Relaxed structures from a DFT study of Be on Ga's site next to Ca on Ga's site in Ga2O3 (C2/m); at a 6-fold site of Ga and a 4-fold site of Ga

They can include metastable forms, forms that only their symmetry keeps from distorting, and reference structures, such as a clean host or a free molecule. Many lattices were held, and may come from another functional. Learned potentials proposed many of the starting structures, and made any amorphous part.

A supercell with the defect (1 Be, 1 Ca, 30 Ga and 48 O atoms), relaxed in r2SCAN:
80
Lattice="-7.5171 -1.5199 5.6388 -6.1283 7.5996 -0.0022 -4.7395 -7.5996 -5.6432" pbc="T T T"
O -8.862 -3.091 -5.307
Ga -6.952 -6.097 -4.572
Ga -6.968 -3.124 -4.632
O -5.062 -6.122 -4.263
O -11.171 -1.547 -4.236
Ga -4.124 -4.571 -4.01
Ga -10.148 -3.05 -3.954
Ga -10.176 -0.029 -3.966
O -7.347 -1.611 -3.516
O -7.328 -7.614 -3.421
O -7.318 -4.592 -3.421
O -7.008 0.982 -2.867
O -9.668 3.045 -2.257
O -9.634 -6.092 -2.194
O -9.669 -3.037 -2.191
O -3.7 -1.468 -2.177
O -9.695 -0.001 -2.202
O -6.228 0.28 -1.783
Ga -12.931 -3.05 -1.691
Ga -6.958 -1.518 -1.747
Ga -6.86 -4.539 -1.624
Ga -12.973 0.006 -1.634
Ga -6.828 4.604 -1.582
O -11.943 -4.565 -1.401
O -5.867 -2.98 -1.4
O -11.961 -1.52 -1.401
O -11.967 1.536 -1.387
O -5.969 2.973 -1.408
Be -6.907 1.711 -1.314
Ga -3.949 -3.032 -1.059
Ga -10.031 1.531 -1.065
Ga -10.039 -7.592 -1.003
Ga -10.023 -4.576 -1.007
Ga -10.063 -1.52 -1.036
Ga -3.773 0.016 -1.012
O -14.288 -3.103 -0.398
O -8.154 -1.494 -0.353
O -8.173 -4.477 -0.331
O -14.29 -0.146 -0.323
O -1.973 -0.015 -0.342
O -8.129 1.593 -0.346
O -8.193 4.605 -0.319
O -10.349 -6.108 0.309
O -10.226 -3.019 0.345
O -4.12 -1.459 0.334
O -10.183 0 0.325
O -4.119 1.489 0.329
O -10.212 3.083 0.3
O -16.312 -1.504 0.421
Ga -14.382 -1.665 0.958
Ga -8.313 0.046 1.014
Ga -8.329 3.046 1.032
Ga -8.32 -3.021 1.06
Ga -8.336 6.069 1.074
O -6.387 0.02 1.245
O -12.503 -1.542 1.336
O -12.583 -4.55 1.369
O -6.398 -3.042 1.4
Ca -14.496 1.428 1.395
O -12.359 1.508 1.41
O -6.416 3.038 1.394
Ga -11.528 -3.067 1.655
Ga -5.433 -1.505 1.671
Ga -11.476 -0.034 1.667
Ga -5.415 1.522 1.695
Ga -11.482 3.054 1.666
O -8.67 -1.454 2.19
O -8.712 1.537 2.205
O -8.747 4.551 2.205
O -8.842 -4.279 2.378
O -11.106 6.088 3.445
O -11.076 -0.033 3.463
O -11.093 3.023 3.461
Ga -8.17 -1.516 3.95
Ga -8.225 1.521 3.981
O -7.201 0.011 4.223
O -13.315 4.584 4.347
Ga -11.541 1.498 4.568
Ga -11.426 4.551 4.583
O -9.567 1.482 5.288

A supercell with the defect (1 Be, 1 Ca, 30 Ga and 48 O atoms), relaxed in HSE06:
80
Lattice="-7.5171 -1.5199 5.6388 -6.1283 7.5996 -0.0022 -4.7395 -7.5996 -5.6432" pbc="T T T"
O -8.858 -3.098 -5.298
Ga -6.94 -6.096 -4.564
Ga -6.964 -3.128 -4.632
O -5.05 -6.119 -4.26
O -11.158 -1.546 -4.238
Ga -4.122 -4.567 -4.012
Ga -10.15 -3.051 -3.956
Ga -10.175 -0.026 -3.965
O -7.33 -1.612 -3.52
O -7.297 -7.616 -3.421
O -7.293 -4.592 -3.417
O -7.025 0.986 -2.869
O -9.701 3.051 -2.252
O -9.658 -6.092 -2.203
O -9.693 -3.034 -2.192
O -3.716 -1.465 -2.176
O -9.724 0.001 -2.197
Ga -6.967 -1.514 -1.751
O -6.271 0.291 -1.81
Ga -12.925 -3.051 -1.687
Ga -6.851 -4.532 -1.622
Ga -12.964 0.004 -1.634
Ga -6.827 4.599 -1.581
O -11.95 -4.564 -1.394
O -5.876 -2.968 -1.396
O -11.966 -1.522 -1.391
O -11.978 1.538 -1.371
O -5.973 2.973 -1.398
Be -6.919 1.714 -1.324
Ga -3.955 -3.028 -1.055
Ga -10.036 1.534 -1.064
Ga -10.043 -7.591 -1.011
Ga -10.028 -4.575 -1.013
Ga -10.068 -1.52 -1.031
Ga -3.744 0.012 -1.006
O -14.292 -3.1 -0.409
O -8.16 -1.492 -0.362
O -8.178 -4.466 -0.349
O -14.294 -0.155 -0.342
O -1.958 -0.016 -0.347
O -8.139 1.598 -0.349
O -8.194 4.608 -0.325
O -10.349 -6.108 0.311
O -4.11 -1.455 0.345
O -10.182 -0.004 0.341
O -4.106 1.484 0.34
O -10.212 3.089 0.313
O -10.229 -3.018 0.36
O -16.313 -1.505 0.426
Ga -14.387 -1.67 0.948
Ga -8.312 0.043 1.018
Ga -8.324 3.044 1.034
Ga -8.32 -3.024 1.065
Ga -8.323 6.065 1.079
O -6.383 0.019 1.242
O -12.51 -1.538 1.34
O -12.577 -4.549 1.367
O -6.391 -3.044 1.393
Ca -14.482 1.434 1.36
O -12.347 1.505 1.423
O -6.408 3.038 1.391
Ga -11.541 -3.062 1.657
Ga -5.439 -1.507 1.662
Ga -11.48 -0.036 1.673
Ga -5.419 1.521 1.685
Ga -11.485 3.052 1.669
O -8.641 -1.457 2.195
O -8.686 1.535 2.209
O -8.718 4.549 2.208
O -8.814 -4.29 2.376
O -11.133 6.086 3.438
O -11.096 -0.04 3.469
O -11.11 3.019 3.462
Ga -8.15 -1.519 3.953
Ga -8.219 1.521 3.985
O -7.206 0.011 4.232
O -13.316 4.576 4.35
Ga -11.546 1.494 4.571
Ga -11.429 4.547 4.576
O -9.561 1.483 5.285

A supercell with the defect (1 Be, 1 Ca, 30 Ga and 48 O atoms), relaxed in PBEsol:
80
Lattice="-7.5171 -1.5199 5.6388 -6.1283 7.5996 -0.0022 -4.7395 -7.5996 -5.6432" pbc="T T T"
O -8.862 -3.088 -5.308
Ga -6.95 -6.097 -4.567
Ga -6.967 -3.124 -4.628
O -5.058 -6.122 -4.264
O -11.167 -1.547 -4.235
Ga -4.123 -4.57 -4.01
Ga -10.147 -3.051 -3.952
Ga -10.175 -0.029 -3.964
O -7.355 -1.607 -3.517
O -7.333 -7.615 -3.422
O -7.324 -4.593 -3.42
O -7.003 0.983 -2.867
O -9.664 3.046 -2.256
O -9.629 -6.092 -2.196
O -9.66 -3.038 -2.191
O -3.698 -1.469 -2.177
O -9.688 -0.001 -2.201
O -6.229 0.282 -1.795
Ga -12.929 -3.05 -1.692
Ga -6.961 -1.519 -1.747
Ga -6.862 -4.539 -1.623
Ga -12.972 0.005 -1.636
Ga -6.829 4.606 -1.583
O -11.944 -4.563 -1.4
O -5.872 -2.98 -1.4
O -11.961 -1.521 -1.403
O -11.97 1.536 -1.388
O -5.968 2.978 -1.409
Be -6.91 1.711 -1.316
Ga -3.953 -3.031 -1.06
Ga -10.033 1.532 -1.067
Ga -10.04 -7.591 -1.006
Ga -10.022 -4.577 -1.009
Ga -10.063 -1.52 -1.038
Ga -3.771 0.017 -1.015
O -14.287 -3.102 -0.399
O -8.154 -1.495 -0.351
O -8.173 -4.486 -0.327
O -14.289 -0.14 -0.324
O -1.971 -0.014 -0.341
O -8.134 1.592 -0.34
O -8.193 4.604 -0.317
O -10.346 -6.108 0.31
O -10.225 -3.022 0.346
O -4.12 -1.46 0.334
O -10.185 -0.002 0.326
O -4.119 1.49 0.329
O -10.215 3.083 0.301
O -16.312 -1.501 0.42
Ga -14.38 -1.664 0.955
Ga -8.315 0.046 1.021
Ga -8.33 3.045 1.036
Ga -8.319 -3.026 1.065
Ga -8.333 6.068 1.077
O -6.385 0.019 1.238
O -12.501 -1.54 1.334
O -12.581 -4.549 1.371
O -6.397 -3.043 1.402
Ca -14.496 1.426 1.393
O -12.364 1.509 1.409
O -6.413 3.038 1.394
Ga -11.53 -3.066 1.655
Ga -5.436 -1.506 1.67
Ga -11.479 -0.031 1.668
Ga -5.417 1.521 1.695
Ga -11.484 3.051 1.668
O -8.676 -1.457 2.192
O -8.719 1.538 2.209
O -8.754 4.551 2.206
O -8.849 -4.288 2.376
O -11.103 6.09 3.443
O -11.071 -0.03 3.463
O -11.085 3.022 3.461
Ga -8.167 -1.514 3.95
Ga -8.225 1.524 3.983
O -7.202 0.013 4.219
O -13.317 4.585 4.348
Ga -11.545 1.5 4.567
Ga -11.426 4.551 4.577
O -9.567 1.483 5.29

A supercell with the defect (1 Be, 1 Ca, 30 Ga and 48 O atoms), relaxed in RPBE:
80
Lattice="-7.5171 -1.5199 5.6388 -6.1283 7.5996 -0.0022 -4.7395 -7.5996 -5.6432" pbc="T T T"
O -8.875 -3.079 -5.321
Ga -6.975 -6.1 -4.566
Ga -6.978 -3.122 -4.62
O -5.076 -6.128 -4.265
O -11.186 -1.551 -4.226
Ga -4.13 -4.577 -4.011
Ga -10.18 -0.034 -3.969
Ga -10.143 -3.049 -3.948
O -7.385 -1.601 -3.504
O -7.39 -7.614 -3.413
O -7.376 -4.593 -3.415
O -6.985 0.976 -2.826
O -9.592 3.035 -2.28
O -9.58 -6.092 -2.193
O -9.608 -3.04 -2.197
O -3.67 -1.47 -2.187
O -9.634 -0.004 -2.22
Ga -12.933 -3.048 -1.702
Ga -6.948 -1.522 -1.739
O -6.171 0.275 -1.749
Ga -6.873 -4.548 -1.622
Ga -12.984 0.011 -1.632
Ga -6.83 4.615 -1.583
O -11.934 -4.563 -1.417
O -5.86 -2.994 -1.412
O -11.954 -1.516 -1.425
O -11.952 1.534 -1.422
O -5.967 2.98 -1.428
Be -6.892 1.709 -1.306
Ga -3.94 -3.037 -1.078
Ga -10.051 -1.519 -1.053
Ga -10.012 1.528 -1.087
Ga -10.03 -7.589 -1.001
Ga -10.008 -4.58 -1.007
Ga -3.804 0.024 -1.032
O -14.275 -3.106 -0.39
O -8.16 -4.506 -0.299
O -8.137 -1.496 -0.338
O -14.277 -0.122 -0.292
O -1.986 -0.012 -0.336
O -8.111 1.59 -0.339
O -8.189 4.606 -0.311
O -10.348 -6.109 0.313
O -10.229 -3.024 0.326
O -4.146 -1.46 0.315
O -10.192 0.004 0.303
O -4.146 1.496 0.314
O -10.224 3.075 0.277
O -16.314 -1.494 0.419
Ga -14.377 -1.662 0.965
Ga -8.323 0.047 1.027
Ga -8.34 3.046 1.039
Ga -8.323 -3.027 1.072
Ga -8.359 6.073 1.08
O -12.496 -1.543 1.332
O -6.395 0.02 1.264
O -12.59 -4.551 1.38
O -6.405 -3.041 1.423
Ca -14.524 1.417 1.449
O -12.388 1.511 1.392
O -6.424 3.041 1.408
Ga -11.516 -3.071 1.65
Ga -5.429 -1.504 1.682
Ga -11.477 -0.022 1.658
Ga -5.416 1.524 1.71
Ga -11.484 3.047 1.658
O -8.737 -1.454 2.195
O -8.771 1.541 2.211
O -8.811 4.551 2.209
O -8.892 -4.277 2.386
O -11.031 -0.02 3.447
O -11.05 3.024 3.448
O -11.048 6.095 3.446
Ga -8.192 -1.507 3.946
Ga -8.235 1.526 3.978
O -7.196 0.014 4.198
O -13.314 4.599 4.342
Ga -11.54 1.505 4.554
Ga -11.417 4.556 4.57
O -9.566 1.482 5.296
